Ag substituting for Pt in RuPt2Al4 (space group R-3m) (1 in 8) was studied in DFT-HSE06 (remark: doubtful), where its electronic DOS in a window of about ±0.4 eV centered on the Fermi energy equals 0.177 states/eV per atom.
Within DFT-PBEsol, tetragonal Fe4CoPd2Cu (space group P4/mmm) is found to have an electronic DOS in a window of about ±0.4 eV centered on the Fermi energy of 0.933 states/eV per atom, a spin polarisation near the Fermi level of -48.20 % and a maximum local spin moment of 2.704 μ_B.
rhombohedral Au6Cu7 (space group R-3m) was studied in DFT-PBEsol, where its electronic DOS in a window of about ±0.4 eV centered on the Fermi energy equals 0.314 states/eV per atom.
rhombohedral MgYSc2Zn4 (space group R-3m) was studied in HSE12, where its electronic DOS in a window of about ±0.4 eV centered on the Fermi energy equals 0.467 states/eV per atom.
Within DFT-r2SCAN, a neutral Pd vacancy (V_Pd) (next to 8 Pd and 4 Sn) in tetragonal CrPd6Sn (space group P4/mmm) (32-atom cell) is found to have an electronic DOS in a window of about ±0.4 eV centered on the Fermi energy of 0.865 states/eV per atom, a spin polarisation near the Fermi level of 40.85 %, a net spin magnetisation per cell of 13.45 μ_B and a maximum local spin moment of 3.516 μ_B.
Within DFT-HSE06, a neutral Nb vacancy (V_Nb) (site 3 of 5) in tetragonal Nb14WZn (space group P4/mmm) (32-atom cell) is found to have an electronic DOS in a window of about ±0.4 eV centered on the Fermi energy of 0.838 states/eV per atom.
Within r²SCAN+rVV10, a neutral Co vacancy in TiCoAgAl (space group P4mm) (32-atom cell) (remark: doubtful) is found to have an electronic DOS in a window of about ±0.4 eV centered on the Fermi energy of 0.583 states/eV per atom, a spin polarisation near the Fermi level of 19.48 %, a net spin magnetisation per cell of 5.838 μ_B and a maximum local spin moment of 1.044 μ_B.
Within HISS, monoclinic Pt4Au (space group C2/m) is found to have an electronic DOS in a window of about ±0.4 eV centered on the Fermi energy of 0.820 states/eV per atom.
Within DFT-PBEsol, Sr substituting for Ca in Ca2Pd3Al4Ge (space group P-4m2) (1 in 8) is found to have an electronic DOS in a window of about ±0.4 eV centered on the Fermi energy of 0.454 states/eV per atom.
Within DFT-PBEsol, tetragonal PtCu6Zn (space group P4/mmm) is found to have an electronic DOS in a window of about ±0.4 eV centered on the Fermi energy of 0.294 states/eV per atom.
Within DFT-PBEsol, a neutral In self-interstitial (In_i) in monoclinic InCoTiSe3 (space group P21/m) (36-atom cell) is found to have an electronic DOS in a window of about ±0.4 eV centered on the Fermi energy of 0.514 states/eV per atom, a spin polarisation near the Fermi level of -25.75 %, a net spin magnetisation per cell of 6.494 μ_B and a maximum local spin moment of 1.137 μ_B.
Within rev-vdW-DF2, a Pd-on-Si substitution (Pd_Si) in tetragonal HfNi2Si2 (space group I4/mmm) (25% Pd) is found to have an electronic DOS in a window of about ±0.4 eV centered on the Fermi energy of 0.706 states/eV per atom.
Within r²SCAN+SOC, TiNb6Ga (space group Amm2) is found to have an electronic DOS in a window of about ±0.4 eV centered on the Fermi energy of 1.000 states/eV per atom.
Sn substituting for V in ZnV2O4 (space group I41/amd) (1 in 8) was studied in optB86b-vdW+SOC, where its electronic DOS in a window of about ±0.4 eV centered on the Fermi energy equals 0.510 states/eV per atom, its net spin magnetisation per cell equals 1.673 μ_B, its maximum local spin moment equals 1.902 μ_B and its max. abs. orbital moment on a single atom equals 0.035 μ_B.
A neutral U vacancy (V_U) in cubic UAs (space group Pm-3m) (32-atom cell) was studied in DFT (LDA), where its electronic DOS in a window of about ±0.4 eV centered on the Fermi energy equals 2.418 states/eV per atom, its spin polarisation near the Fermi level equals 70.99 %, its net spin magnetisation per cell equals 34.5 μ_B and its maximum local spin moment equals 1.956 μ_B.
Within r²SCAN+rVV10, tetragonal ScCo4Al8 (space group I4/mmm) is found to have an electronic DOS in a window of about ±0.4 eV centered on the Fermi energy of 0.643 states/eV per atom.